We ran LAK + Landauer transport on the Ir/TiN/Ir sandwich with fcc (111) metal and a 2-plane B1 TiN(001) interlayer (bottom layer first, near-coincidence cell with 16, 11 and 16 surface unit cells, strain no more than 2.4%, twist angles between neighbouring crystals' close-packed directions θ1 = 4°, θ2 = 4°, leads mutually twinned) (remark: the same calculation in r2SCAN missed its lab check on sharp joins of pure metals; an idealized interface) and found that its RA product is 2.63 fΩ m², its ⟨R⟩, average electron reflection probability is 83.1 % and its Landauer conductance per unit cross-sectional area is 0.3162 ×10¹⁵ S/m².
When Sn incorporated on the Al sublattice in aluminum nitride (most stable configuration of each charge state) is calculated with r2SCAN (remark: not checked against measurements), the relaxation volume in charge state -1 with the Fermi level at the valence band maximum is 14.4 Å³, the relaxation volume ΔV_rel of the -1 charge state, Fermi energy at the conduction band edge is 7.7 Å³, the slope of defect formation energy vs. (001) biaxial tensile strain, charge state -1, Fermi level at VBM is -292 meV/% and the strain coefficient of the formation energy for uniaxial stress along [100], tension positive, charge state q = -1, EF = VBM is -104 meV/%.
We ran B3LYP-D4/C-PCM on the intermediate species in Zr–O bond rupture via F⁻ attack on ZrF₃-OZr(OH)₃ (a molecular model of ZrO₂) in aqueous medium (3 further explicit waters, etchant at 1 mol/L, a path on which the metal first binds the new group; at this point: with the bond whole and a new group other than water on the metal) and found that its Zr–O(leaving group) distance is 2.189 angstrom.
When N incorporated on the Se sublattice next to N incorporated on the Se sublattice in 2H-tungsten diselenide (2H phase, at the experimental lattice parameters, q = 0) is calculated with r2SCAN (remark: such values missed their lab check, which had only other elements), the W 4f XPS binding energy shift from the pristine host (initial-state approximation, one atom 1.2 Å away from the defect center) is 0.34 eV, the initial-state chemical shift of the W 4f binding energy with respect to the defect-free host, averaged over 2 atoms located 2.6 Å from the center of the defect is 0.04 eV, the Se 3d binding energy shift from the defect-free crystal in the initial-state approximation, for one atom 2.8 Å from the defect centre (lower value of 2 site types at this distance) is -0.19 eV, the initial-state chemical shift of the selenium 3d binding energy, referenced to the perfect lattice, for the atom with the higher value of 2 distinct kinds lying 2.8 Å from the centre of the defect is 0.01 eV, the initial-state chemical shift of the Se 3d binding energy with respect to the defect-free host, averaged over 2 atoms located 3.2 Å from the center of the defect is -0.12 eV and the initial-state chemical shift of the W 4f binding energy with respect to the defect-free host, averaged over 2 atoms located 3.4 Å from the center of the defect is 0.17 eV.
When a C atom (in C5HF6O2; bonded to 3 F and C; C-F 1.31 to 1.42 Å, C-C 1.57 Å) of reacted hexafluoroacetylacetone (enol) (split into C5HF6O2 (on Ga and O) and H (on O)) on clean β-Ga₂O₃(010) surface (at a coverage of 0.73/nm²) is calculated with HSE06 ΔSCF on r2SCAN+rVV10 geometries (remark: not checked against measurements; the surface is metastable, as it has a lower form; other products may be lower; less sure, as electrons probably drifted into a level that the hole pulls down), the C 1s core-level shift (CLS) referenced to C in gas-phase hfacH bound to 3 F and C with bond lengths to heavy atoms of 1.34, 1.34, 1.34 and 1.52 Å is -0.87 eV.
When the reaction H2O(g) → O(surface) + H2(g) on Al(110) surface carrying 6.7 adsorbed oxygen atoms per nm², with no termination before adsorption (0.90 nm^2 surface supercell) is calculated with r2SCAN+rVV10 (remark: this method missed its lab check; a rebuilt layer, which a real surface needn't reach), the ΔEr averaged over coverage from 0 to this value is -2.24 eV.
When an In atom (bonded to 4 O; to 5 O without the defect; 3.68 Å from the defect) at interstitial H (charge +1; as a hydroxyl; nearest metals Ga at 2.5 Å, In at 2.7 Å, Zn at 2.7 Å, In at 2.9 Å and Ga at 2.9 Å) in a-InGaZnO (In:Ga:Zn = 1:2:1) is calculated with r2SCAN (remark: not checked against measurements; a learned potential made the glass; without the cell's charged background, about 0.2 eV higher per unit of positive charge; with the core hole its sign may differ), the ΔEB(In 1s, initial state) with respect to the pristine-film In average is 0.29 eV and the initial-state indium 1s core-electron binding energy minus that of the same atom without the defect is 0.18 eV.
When a substrate-free layer, 0.75 nm thick, parallel to the (101) plane of tetragonal copper dialuminide [I4/mcm, No. 140] (slab of 12 atomic planes cleaved to leave Al 0.34 Å above the underlying Cu plane on each face, conduction along [010] at 300 K) is calculated with r2SCAN (remark: not checked against measurements), the ballistic conductance per unit width is 6.49 G₀/nm, the conductance per unit cross-section in the ballistic limit is 0.672 ×10¹⁵ S/m², the bulk-normalized ballistic conductance per area is 0.724 and the electrical conductivity normalized to the bulk value for the same constant relaxation time is 0.486.
When an O atom (bonded to 1 In, 2 Ga and 1 Zn at 1.83 to 2.29 Å) in amorphous InGaZnO₄ with a low mass density of 5.24 g cm⁻³ (defect-free quenched configuration #3) is calculated with r2SCAN (remark: such values missed their lab check; a learned potential made the glass), the ¹⁷O quadrupolar coupling constant C_Q is -3.51 MHz and the EFG asymmetry parameter η is 0.43.
When the gas-phase dissociative electron attachment e⁻ + Ru(allyl)Br(CO)3 → Ru(allyl)Br(CO)2⁻ + CO is calculated with ωB97M-V//ωB97X-D3(BJ) (remark: not checked against measurements), the thermodynamic threshold energy at 0 K is -0.57 eV.
We ran r2SCAN-D4//ωB97X-D3(BJ) on the gas-phase ligand exchange Cu(dmap)2 + BH3 → CuH(dmap) + BH2OCH(CH2N(CH3)2)(CH3) (dmap: 1-dimethylamino-2-propoxide) (remark: not checked against measurements) and found that its transition-state enthalpy at 298 K (relative to the separated reactants, doublet path, step 1 of 2) is -140.3 kJ/mol.
When gaseous MoO(SiCl2F)F3 is calculated with ωB97X-D3(BJ), the permanent electric dipole moment (μ) is 0.53 D.
We ran ωB97M-V//ωB97X-D3(BJ) on the gas-phase negative-ion formation process SbH + e⁻ → H⁻ + Sb (remark: not checked against measurements) and found that its thermodynamic threshold energy at 0 K is 1.76 eV.
We ran HSE06 on the W interstitial in t-tellurium (atoms exchanged with reservoirs of the pure elements) (remark: an unsure finite-size correction; a lower state may be missing; a hybrid suits this metal reservoir poorly; not checked against measurements) and found that its energy of defect formation with the Fermi level at the gap centre is 3.00 eV, its favoured charge state with the Fermi energy at the middle of the band gap is 0.00 e, its defect formation energy ΔHD,q (q = +3, EF = EV) is 2.39 eV, its defect formation energy ΔHD,q (q = +1, EF = EV) is 2.66 eV, its defect formation energy ΔHD,q (q = 0, EF = EV) is 3.00 eV and its defect formation energy ΔHD,q (q = -2, EF = EV) is 4.44 eV.
When antipolar Pbca Hf₀.₅Zr₀.₅O₂ with cation-site fractions of 12.5% Nb and 3.12% compensating vacancies (cell and ions relaxed to zero stress, single Zr₁₄Hf₁₃Nb₄O₆₄ SQS cell) is calculated with r2SCAN+rVV10, the ECN of Nb is 6.1, the average bond distance of Nb to its bonded neighbors is 2.030 angstrom, the ECN of Hf is 6.8, the average bond distance of Hf to its bonded neighbors is 2.130 angstrom, the ECN of Zr is 6.7 and the average bond distance of Zr to its bonded neighbors is 2.144 angstrom.
When a pair of neutral Rb atoms in vacuum (lowest state identified, spin-unrestricted SCF) is calculated with scalar-relativistic r2SCAN, the ⟨S^2⟩ at 1.3 Å separation is 6.00, the ⟨S^2⟩ at 1.4 Å separation is 0.00, the ⟨S^2⟩ at 1.5 Å separation is 0.00, the ⟨S^2⟩ at 1.6 Å separation is 0.00, the ⟨S^2⟩ at 1.8 Å separation is 0.00 and the ⟨S^2⟩ at 2 Å separation is 0.00.